First-principles data

interstitial C at the metastable form of the coincidence interface of Al-terminated θ-CuAl2(001) with N-terminated WC-type TaN(0001), one solute atom per 1.08 nm², matched at 3:15 surface cells, rotated by 15°, TaN strained by 0.1% and -3.7% / DFT-r2SCAN (remark: not checked against measurements; an idealized interface, with no sites tried inside the TaN; the clean interface may be only metastable; a lower structure may exist; the fracture surfaces are metastable; a lower, rearranged form isn't counted; the conductor would break within itself first) / fracture-surface segregation energy of an interstitial solute relative to bulk CuAl$_2$, solute on the CuAl$_2$ side (negative if bound): -0.66 eV
interstitial N at the coincidence interface of Al-terminated θ-CuAl2(001) with Ti(0001), one solute atom per 1.08 nm², matched at 3:15 surface cells, rotated by 15°, Ti strained by 0.1% and -3.6% / DFT-r2SCAN (remark: not checked against measurements; an idealized interface, with no sites tried inside the Ti; the partner has distorted; the host has moments that may be an artifact; the interface was relaxed in a higher electronic state; may not be fully relaxed; the conductor would break within itself first) / fracture-surface segregation energy of an interstitial solute relative to bulk CuAl$_2$, solute on the CuAl$_2$ side (negative if bound): -0.13 eV